compound & system & theory & remark & energy of the quartet relative to the doublet [kJ/mol] \\
\hline
gaseous Ir(N(CH3)2)F5 & - & ωB97M-V//ωB97X-D3(BJ) & spin-contaminated; strong spin-orbit coupling is left out & 25.1 \\
gaseous Co(dmae)2 & dmae: 2-dimethylaminoethoxo & r²SCAN-D4//PBE0-D3(BJ) & - & 45.7 \\